Simulation summary

Calculations on rhombohedral Ca3La2 (11-20) [R-3m, #166] (7.5 Å film) with r2SCAN yield a surface energy of 0.68 J/m^2.

With PBEsol, we obtain for orthorhombic TiMn2Ga3 (100) [Cmmm, #65] (3.8 Å film) (remark: doubtful) a surface energy of 1.56 J/m^2.

Calculations on orthorhombic KGa (001) [Pnma, #62] (12.7 Å film) with MACE-MPA-0 (machine-learned potential) yield a surface energy of 0.24 J/m^2.

With LDA, we obtain for tetragonal V2In (100) [I4/mmm, #139] (6.3 Å film) (remark: doubtful: it includes the strain energy of another functional's geometry) a surface energy of 2.36 J/m^2.

Calculations on the (001) surface of CrAsSe [P213] (9.0 Å film) with PBEsol yield a surface energy of 0.91 J/m^2.

With HSE06, we obtain for tetragonal Ag2TeI4 (101) [I4/m, #87] (11.0 Å film) a surface energy of 0.04 J/m^2.

With r²SCAN+D4, we obtain for the (100) surface of CdZn2SeTe2 [I-4m2] (4.3 Å film) a surface energy of 0.34 J/m^2.

With WC, we obtain for the (001) surface of Ba2MgO3 [C2/c] (18.7 Å film) (remark: doubtful: it includes the strain energy of another functional's geometry) a surface energy of 0.88 J/m^2.